Computed values

Pt2Cu in #12 was studied in r²SCAN+rVV10, where its shear modulus equals 84 GPa and its Young's modulus equals 227 GPa. Within r²SCAN, the (3 0 1) facet of Sc2Hf5Nb3C10 in #11 is found to have a surface energy of 1.7 J/m2.